Calculated properties

Task: estimate the HSE result for the Be-S pair (Be_Al–S_N) in wurtzite aluminum nitride (charge-state-specific ground-state geometry) (remark: not checked against measurements).
Answer: minimum principal component of the elastic dipole tensor for q = 0 (positive = expansive) 7.8 eV, P2 (q = 0), elastic dipole tensor eigenvalue with P1 ≤ P2 ≤ P3 (positive for expansion) 7.8 eV and elastic dipole tensor, max. principal value (q = 0, > 0 for expansion) 11.0 eV

Q: What does DD-r²SCAN give for Ca on La's site next to F on O's site in rhombohedral LaAlO3 (space group R-3c) (in its lowest form at each charge) (remark: rough, as the host's stress is far from linear; the supercell may bias an open shell's anisotropy; depends on the cell's size; not checked against measurements)?
A: The minimum principal component of the elastic dipole tensor, charge state +1, Fermi level at the valence band maximum (positive for expansion) is -10.9 eV, the elastic dipole P_mid (intermediate eigenvalue, positive for outward expansion of the crystal), charge +1, EF = VBM is -2.7 eV and the largest elastic dipole eigenvalue at charge +1, Fermi energy at the valence-band maximum (positive if the lattice expands) is 10.0 eV.

Q: What does DD-r²SCAN give for the Pt-Na pair (Pt_Si–Naᵢ) in diamond cubic silicon (space group #227) (charge-state-specific ground-state geometry) (remark: the spin is unsure)?
A: The minimum principal component of the elastic dipole tensor, charge state -1, Fermi level at the valence band maximum (positive for expansion) is -1.8 eV, the elastic dipole P_mid (intermediate eigenvalue, positive for outward expansion of the crystal), charge -1, EF = VBM is 11.8 eV and the largest elastic dipole eigenvalue at charge -1, Fermi energy at the valence-band maximum (positive if the lattice expands) is 12.8 eV.

Task: estimate the HSE result for the Be-Sn pair (Be_Ga–Sn_Ga) in monoclinic gallium(III) oxide (charge-state-specific ground-state geometry) (remark: the supercell may bias an open shell's anisotropy; not checked against measurements).
Answer: minimum principal component of the elastic dipole tensor, charge state +1, Fermi level at the valence band maximum (positive for expansion) -2.0 eV, elastic dipole P_mid (intermediate eigenvalue, positive for outward expansion of the crystal), charge +1, EF = VBM -1.2 eV and largest elastic dipole eigenvalue at charge +1, Fermi energy at the valence-band maximum (positive if the lattice expands) 2.8 eV

Task: estimate the r²SCAN result for the Al-Al pair (Al_Y–Al_Y) in C-type yttria (charge-state-specific ground-state geometry) (remark: not checked against measurements).
Answer: minimum principal component of the elastic dipole tensor for q = 0 (positive = expansive) -31.1 eV, P2 (q = 0), elastic dipole tensor eigenvalue with P1 ≤ P2 ≤ P3 (positive for expansion) -25.5 eV and elastic dipole tensor, max. principal value (q = 0, > 0 for expansion) -15.3 eV

Q: What does r²SCAN give for the Ga-Ga pair (Ga_Mg–Ga_Mg) in MgO (magnesia) (space group #225) (charge-state-specific ground-state geometry) (remark: the pair may not be bound; not checked against measurements)?
A: The minimum principal component of the elastic dipole tensor, charge state +2, Fermi level at the valence band maximum (positive for expansion) is 0.4 eV, the elastic dipole P_mid (intermediate eigenvalue, positive for outward expansion of the crystal), charge +2, EF = VBM is 0.6 eV and the largest elastic dipole eigenvalue at charge +2, Fermi energy at the valence-band maximum (positive if the lattice expands) is 1.2 eV.

Q: What does HSE give for the Al-K pair (Al_Si–Kᵢ) in α-quartz silicon dioxide (charge-state-specific ground-state geometry) (remark: the supercell may bias an open shell's anisotropy; depends on the cell's size; not checked against measurements)?
A: The minimum principal component of the elastic dipole tensor, charge state +1, Fermi level at the valence band maximum (positive for expansion) is 0.2 eV, the elastic dipole P_mid (intermediate eigenvalue, positive for outward expansion of the crystal), charge +1, EF = VBM is 8.3 eV and the largest elastic dipole eigenvalue at charge +1, Fermi energy at the valence-band maximum (positive if the lattice expands) is 15.7 eV.

Q: What does DD-r²SCAN give for vanadium (V, which isn't a vacancy) on Al's site in α-Al2O3 (space group R-3c) (in its lowest form at each charge) (remark: the supercell may bias an open shell's anisotropy; not checked against measurements)?
A: The minimum principal component of the elastic dipole tensor, charge state -1, Fermi level at the valence band maximum (positive for expansion) is 6.3 eV, the elastic dipole P_mid (intermediate eigenvalue, positive for outward expansion of the crystal), charge -1, EF = VBM is 16.4 eV and the largest elastic dipole eigenvalue at charge -1, Fermi energy at the valence-band maximum (positive if the lattice expands) is 16.4 eV.

Q: What does HSE give for the As-As pair (As_B–As_B) in c-boron arsenide (charge-state-specific ground-state geometry) (remark: the spin is unsure; the pair may not be bound; not checked against measurements)?
A: The minimum principal component of the elastic dipole tensor, charge state +2, Fermi level at the valence band maximum (positive for expansion) is 27.6 eV, the elastic dipole P_mid (intermediate eigenvalue, positive for outward expansion of the crystal), charge +2, EF = VBM is 30.3 eV and the largest elastic dipole eigenvalue at charge +2, Fermi energy at the valence-band maximum (positive if the lattice expands) is 37.0 eV.

Task: estimate the HSE result for a vanadium-for-Si substitution in 4H-silicon carbide (charge-state-specific ground-state geometry) (remark: not checked against measurements).
Answer: minimum principal component of the elastic dipole tensor, charge state +1, Fermi level at the valence band maximum (positive for expansion) -0.7 eV, elastic dipole P_mid (intermediate eigenvalue, positive for outward expansion of the crystal), charge +1, EF = VBM 4.5 eV and largest elastic dipole eigenvalue at charge +1, Fermi energy at the valence-band maximum (positive if the lattice expands) 4.5 eV

Task: estimate the HSE result for the La-Y pair (La_Zr–Y_Hf) in ordered Hf₀.₅Zr₀.₅O₂ (space group #7) (chemically ordered alloy, most stable configuration at every charge state) (remark: the pair may not be bound; not checked against measurements).
Answer: minimum principal component of the elastic dipole tensor, charge state -2, Fermi level at the valence band maximum (positive for expansion) 21.7 eV, elastic dipole P_mid (intermediate eigenvalue, positive for outward expansion of the crystal), charge -2, EF = VBM 28.6 eV and largest elastic dipole eigenvalue at charge -2, Fermi energy at the valence-band maximum (positive if the lattice expands) 39.1 eV

Task: estimate the r²SCAN result for the Al-C pair (Al_Si–C_Si) in beta-silicon nitride (charge-state-specific ground-state geometry) (remark: the supercell may bias an open shell's anisotropy; not checked against measurements).
Answer: minimum principal component of the elastic dipole tensor for q = 0 (positive = expansive) -12.1 eV, P2 (q = 0), elastic dipole tensor eigenvalue with P1 ≤ P2 ≤ P3 (positive for expansion) -2.6 eV and elastic dipole tensor, max. principal value (q = 0, > 0 for expansion) 12.5 eV